DFT results

- LiTlTcF6 (space group P-31c): r2SCAN Tl 6s electron count per atom (filled states) 1.9, centre of gravity of the occupied Tl 6s states with respect to the top of the valence band -2.37 eV, Tl 6p electron count per atom (filled states) 0.3, centre of gravity of the occupied Tl 6p states with respect to the top of the valence band -4.42 eV, Tc 4d electron count per atom (filled states) 4.5, centre of gravity of the occupied Tc 4d states with respect to the top of the valence band -3.28 eV
- Li6Fe5O12 (space group C2): r2SCAN+U hole effective mass at 10° from the c axis 1.5 m0, hole effective mass along the b axis 2.8 m0, hole effective mass at 10° from the normal to the bc plane 8.6 m0
- scheelite-type AgReO4: r2SCAN hole effective mass in the ab plane 2.5 m0, hole eff. mass (c direction) 49 m0
- Ti2V4Al3N3 (space group C2/c): r2SCAN N 2p electron count per atom (filled states) 4.1, DOS-weighted average of E − EF over occupied N 2p states -6.11 eV
- NiPdSb (space group P4/nmm): r2SCAN electronic density of states at the Fermi level N(EF) 0.67 per eV per atom
- Dy2Co(SO4)2(TeO3)2 (space group P-1): r2SCAN+U me* 49.00 m0
- Y6NiGa2 (space group P-62m): r2SCAN net magnetic moment μ 0.3 μ_B/atom
- CaCu3Sn4O12 (space group Im-3): r2SCAN shifted to the HSE06 gap direct-transition absorption onset at α = 10 × 10⁴ cm⁻¹ 4.27 eV, direct optical absorption coefficient α at λ = 589 nm 0.00 per μm, ideal solar cell efficiency for a 0.5 μm thick absorber with direct absorption only 0.7 %